Computed values

Al3Ga3P2As4 (Pmn21), 2 + 2 superlattice | GFN1-xTB (tight binding) | bulk elastic modulus 64 GPa
ordered Mo₀.₅W₀.₅GeSi (Cmm2), (2,2) superlattice | PET-OMat-S (machine-learned potential) | bulk elastic modulus 183 GPa
CsK3Cd4Sb4 (P2/m) | PET-MAD-S 1.6+D3(BJ) (machine-learned potential) | bulk elastic modulus 25 GPa
ordered Zn₀.₅Cd₀.₅CO₃ (R32), (2,2) superlattice | SevenNet-l3i5+D3(BJ) (machine-learned potential) | bulk elastic modulus 108 GPa
ordered ZrS₀.₅Se₁.₅ (P3m1) | SevenNet-l3i5+D3(BJ) (machine-learned potential) | bulk elastic modulus 40 GPa
ordered ZnS₀.₅Te₀.₂₅Se₀.₂₅ (P-4m2), (1,1) superlattice | Stillinger-Weber (force field) | bulk elastic modulus 90 GPa
BaAgBi (P6₃/mmc) | r2SCAN meta-GGA | bulk elastic modulus 39 GPa
Ga₆As₄BiSb (Pmn2₁), (2,2) superlattice | MACE-MPA-0 (machine-learned potential) | bulk elastic modulus 51 GPa
ordered Cd₀.₅Mg₀.₂₅Zn₀.₂₅Se₀.₂₅Te₀.₇₅ (Pm), (1,1) superlattice | PET-OMat-S (machine-learned potential) | bulk elastic modulus 38 GPa
PdPtAs₄ (P-1), (1,1) superlattice | DFT (PBEsol) | bulk elastic modulus 97 GPa
MnCoPt2Pd2Ni2 (Pmmm), 1 + 1 superlattice | PET-OMat-S (machine-learned potential) | bulk elastic modulus 165 GPa
NbWRe (Cmme), (2,2) superlattice | MACE-MPA-0 (machine-learned potential) | bulk elastic modulus 345 GPa